Calculations on manganese incorporated on the carbon sublattice in 4H-silicon carbide (at the 2a Wyckoff position with 4 Si nearest neighbours, average distance 1.89 Å) with HSE06 yield a distance from the Mn atom to its nearest neighbour, C (charge +2) of 2.08 Å, a displacement of the Mn atom from the lattice site (charge +2) of 1.44 Å, a distance from the Mn atom to its nearest neighbour, Si (charge +1) of 2.14 Å, a displacement of the Mn atom from the lattice site (charge +1) of 1.04 Å, a distance from the Mn atom to its nearest neighbour, Si (charge 0) of 2.08 Å and a displacement of the Mn atom from the lattice site (charge 0) of 1.07 Å.